First-principles data

Si0.5Ge0.5(100)-2×1 capped with one F per dimer atom, etch step F2(g) → F (on a further Ge and a further Si) + F (on the site's own Si), with the surface's Ge-Si parted (the first reaction of F2 near the Si-Ge dimer bond of (*Ge)2(*GeF)SiF), bonded neighbors of one Ge in the initial state: F (1.74 Å), Si (2.40 Å), Si (2.41 Å), Si (2.46 Å), lateral cell area 1.22 nm² by transition-state theory on HSE06-D3(BJ)//r2SCAN+rVV10 (remark: r2SCAN+rVV10 missed its lab check on barriers; another bond may react more easily; one random arrangement of the alloy; the saddle may be that of another motion) => log10 of the rate per vacant site in s⁻¹ for barrier crossing from the gas phase, 1 Torr and 25 °C 3.2, log10 of the rate per vacant site in s⁻¹ for barrier crossing from the gas phase, 1 Torr and 250 °C 3.4, log10 of the rate per vacant site in s⁻¹ for barrier crossing from the gas phase, 1 Torr and 600 °C 3.6
β-Si3N4(0001) with 6.0 NH2 and 6.0 NH per nm², reaction N-Si(SiCl3)Cl2* + NH3 → N-Si(SiCl3)Cl(NH2)* + HCl (co-reactant's ligand exchange; following N-H* + Si2Cl6 → N-Si(SiCl3)Cl2* + HCl; the grafted Si is bonded to one NH of the surface; SiCl3 = trichlorosilyl), 1.50 nm² cell by transition-state theory on HSE06-D3(BJ)//r2SCAN+rVV10 (remark: r2SCAN+rVV10 missed its lab check on barriers; the products lie above the transition state; the saddle may be that of another motion) => log₁₀ of the rate of crossing the barrier from the gas, per free site, in s⁻¹, at p = 1 Torr and T = 100 °C 0.0, log₁₀ of the rate of crossing the barrier from the gas, per free site, in s⁻¹, at p = 1 Torr and T = 200 °C 0.6, log₁₀ of the rate of crossing the barrier from the gas, per free site, in s⁻¹, at p = 1 Torr and T = 300 °C 1.0, log₁₀ of the rate of crossing the barrier from the gas, per free site, in s⁻¹, at p = 1 Torr and T = 400 °C 1.3, log10(k/s⁻¹) from the adsorbed state at 100 °C 5.8, log10(k/s⁻¹) from the adsorbed state at 200 °C 7.6
clean Si(001)-(2×1) under −3.0% biaxial strain, reaction SiH4(g) → SiH3* + H* (dissociative adsorption) at the two atoms of one dimer (bare Si and bare Si), 2.22 nm² supercell by transition-state theory on rev-vdW-DF2//r2SCAN+rVV10 (remark: r2SCAN+rVV10 missed its lab check on barriers) => log₁₀ of the rate of crossing the barrier from the gas, per free site, in s⁻¹, at p = 1 Torr and T = 400 °C 2.4, log₁₀ of the rate of crossing the barrier from the gas, per free site, in s⁻¹, at p = 1 Torr and T = 600 °C 2.6, log₁₀ of the rate of crossing the barrier from the gas, per free site, in s⁻¹, at p = 1 Torr and T = 800 °C 2.7, log₁₀ of the rate of crossing the barrier from the gas, per free site, in s⁻¹, at p = 1 Torr and T = 1000 °C 2.9, log10(k/s⁻¹) from the adsorbed state at 400 °C 9.3, log10(k/s⁻¹) from the adsorbed state at 600 °C 9.9
amorphous SiO2 with 4.1 OH per nm², etch step (*O)2SiF2 + H2S(g) → (*O)SiF2(SH) + *OH (H2S breaking the Si-O back bond; once the site has reacted with 1 HF), at the Si that starts bonded to F at 1.57, F at 1.58, O at 1.60 and O at 1.61 Å, whose 1.61 Å bond breaks, 1.45 nm² cell by transition-state theory on RPBE//r2SCAN+rVV10 (remark: r2SCAN+rVV10 missed its lab check on barriers; one patch of a glass that a learned potential made; one site of one small amorphous model; the surface is metastable, as it has a lower form) => base-10 logarithm of the reaction rate in s⁻¹ per unoccupied site, starting from the gaseous reactant at 1 Torr and 25 °C -27.6, base-10 logarithm of the reaction rate in s⁻¹ per unoccupied site, starting from the gaseous reactant at 1 Torr and 250 °C -15.0, base-10 logarithm of the reaction rate in s⁻¹ per unoccupied site, starting from the gaseous reactant at 1 Torr and 600 °C -8.1
H-passivated Ge(001)-(2×1), reaction SiH4(g) + H* → SiH3* + H2(g) (exchange with a surface group; the molecule's Si atom gives one of its own H atoms to the leaving group, and takes the surface's) at a surface Ge atom, 2.56 nm² supercell by transition-state theory on rev-vdW-DF2//r2SCAN+rVV10 (remark: not checked against measurements) => log₁₀ of the rate of crossing the barrier from the gas, per free site, in s⁻¹, at p = 1 Torr and T = 300 °C -13.0, log₁₀ of the rate of crossing the barrier from the gas, per free site, in s⁻¹, at p = 1 Torr and T = 400 °C -10.2, log₁₀ of the rate of crossing the barrier from the gas, per free site, in s⁻¹, at p = 1 Torr and T = 500 °C -8.1, log10(k/s⁻¹) from the adsorbed state at 300 °C -5.4
otherwise H-passivated 4H-SiC(11-20), reaction SiCl4(g) → SiCl3* + Cl* (dissociative adsorption; SiCl3 goes to the C atom and Cl to the Si atom) at two bonded surface atoms (bare Si and bare C), 1.07 nm² supercell by transition-state theory on r2SCAN+rVV10 (remark: this method missed its lab check on barriers) => log₁₀ of the rate of crossing the barrier from the gas, per free site, in s⁻¹, at p = 1 Torr and T = 1100 °C 1.0, log₁₀ of the rate of crossing the barrier from the gas, per free site, in s⁻¹, at p = 1 Torr and T = 1350 °C 1.1, log₁₀ of the rate of crossing the barrier from the gas, per free site, in s⁻¹, at p = 1 Torr and T = 1600 °C 1.2, log10(k/s⁻¹) from the adsorbed state at 1100 °C 9.8, log10(k/s⁻¹) from the adsorbed state at 1350 °C 10.1
clean anatase TiO2(101), etch step SF6(g) → F (on 1 Ti) + SF5 (on 1 O) (SF6 breaking its S-F bond), 1.16 nm² supercell by transition-state theory on RPBE//r2SCAN+rVV10 (remark: not checked against measurements) => log10 of the rate per vacant site in s⁻¹ for barrier crossing from the gas phase, 1 Torr and 25 °C -43.6, log10 of the rate per vacant site in s⁻¹ for barrier crossing from the gas phase, 1 Torr and 250 °C -23.6, log10 of the rate per vacant site in s⁻¹ for barrier crossing from the gas phase, 1 Torr and 600 °C -12.8
m-HfO2(-111) fluorinated to 18.3 F per nm², ligand transfer F* + HI → I* + HF, which hands I to a top Hf atom (originally bonded to 5 F and 3 O), 1.31 nm² supercell by transition-state theory on rev-vdW-DF2//r2SCAN+rVV10 (remark: r2SCAN+rVV10 missed its lab check on barriers; a lower path may exist; the starting site has a lower form; the surface is metastable, as it has a lower form) => log10 of the rate per vacant site in s⁻¹ for barrier crossing from the gas phase, 1 Torr and 150 °C -8.6, log10 of the rate per vacant site in s⁻¹ for barrier crossing from the gas phase, 1 Torr and 250 °C -6.5, log10 of the rate per vacant site in s⁻¹ for barrier crossing from the gas phase, 1 Torr and 350 °C -5.0, log10(k/s⁻¹) from the adsorbed state at 150 °C -1.5, log10(k/s⁻¹) from the adsorbed state at 250 °C 1.1, log10(k/s⁻¹) from the adsorbed state at 350 °C 2.9
hydroxylated β-Ga2O3(010), with 5.8 terminal OH and 5.8 bridging OH per nm², reaction O-H* + InCp → O-In* + CpH (first ligand exchange), 1.37 nm² cell by transition-state theory on RPBE//r2SCAN+rVV10 (remark: r2SCAN+rVV10 missed its lab check on barriers) => log₁₀ of the rate of crossing the barrier from the gas, per free site, in s⁻¹, at p = 1 Torr and T = 100 °C -11.0, log₁₀ of the rate of crossing the barrier from the gas, per free site, in s⁻¹, at p = 1 Torr and T = 200 °C -8.3, log₁₀ of the rate of crossing the barrier from the gas, per free site, in s⁻¹, at p = 1 Torr and T = 300 °C -6.5, log₁₀ of the rate of crossing the barrier from the gas, per free site, in s⁻¹, at p = 1 Torr and T = 400 °C -5.3
clean Ge(001) 2×1, reaction SiH3CH3(g) → SiH2CH3* + H* (dissociative adsorption; SiH2CH3 goes to the Ge atom and H to the B atom) at the two atoms of one dimer (bare Ge and bare B), 2.56 nm² supercell by transition-state theory on rev-vdW-DF2//r2SCAN+rVV10 (remark: r2SCAN+rVV10 missed its lab check on barriers; a barrierless path may exist; a higher saddle may lie on the way; a lower path may exist; the saddle covers only a later part of the step; the saddle may be that of another motion) => log₁₀ of the rate of crossing the barrier from the gas, per free site, in s⁻¹, at p = 1 Torr and T = 300 °C 4.6, log₁₀ of the rate of crossing the barrier from the gas, per free site, in s⁻¹, at p = 1 Torr and T = 400 °C 4.2, log₁₀ of the rate of crossing the barrier from the gas, per free site, in s⁻¹, at p = 1 Torr and T = 500 °C 3.9, log10 of the rate coefficient in s⁻¹ for crossing the barrier from the path's starting point at 300 °C 11.8, log10 of the rate coefficient in s⁻¹ for crossing the barrier from the path's starting point at 400 °C 12.0, log10 of the rate coefficient in s⁻¹ for crossing the barrier from the path's starting point at 500 °C 12.0
YF3 surface with (010) orientation, ligand transfer F* + SiCl4 → Cl* + SiFCl3, which hands Cl to a top Y atom (originally bonded to 8 F), 1.66 nm² supercell by transition-state theory on HSE06-D3(BJ)//r2SCAN+rVV10 (remark: r2SCAN+rVV10 missed its lab check on barriers) => log10 of the rate per vacant site in s⁻¹ for barrier crossing from the gas phase, 1 Torr and 150 °C -1.4, log10 of the rate per vacant site in s⁻¹ for barrier crossing from the gas phase, 1 Torr and 250 °C -0.9, log10 of the rate per vacant site in s⁻¹ for barrier crossing from the gas phase, 1 Torr and 350 °C -0.6, log10(k/s⁻¹) from the adsorbed state at 150 °C 3.3, log10(k/s⁻¹) from the adsorbed state at 250 °C 5.0, log10(k/s⁻¹) from the adsorbed state at 350 °C 6.1
otherwise H-covered Si(001)-2×1, reaction Si2H6(g) → SiH3* + SiH3* (dissociative adsorption; SiH3 goes to the P atom and SiH3 to the Si atom) at the two atoms of one dimer (bare Si and bare P), 2.36 nm² cell by transition-state theory on HSE06-D3(BJ)//r2SCAN+rVV10 (remark: r2SCAN+rVV10 missed its lab check on barriers) => log₁₀ of the rate of crossing the barrier from the gas, per free site, in s⁻¹, at p = 1 Torr and T = 400 °C 2.4, log₁₀ of the rate of crossing the barrier from the gas, per free site, in s⁻¹, at p = 1 Torr and T = 600 °C 2.5, log₁₀ of the rate of crossing the barrier from the gas, per free site, in s⁻¹, at p = 1 Torr and T = 800 °C 2.6, log₁₀ of the rate of crossing the barrier from the gas, per free site, in s⁻¹, at p = 1 Torr and T = 1000 °C 2.7, log10(k/s⁻¹) from the adsorbed state at 400 °C 8.4, log10(k/s⁻¹) from the adsorbed state at 600 °C 9.4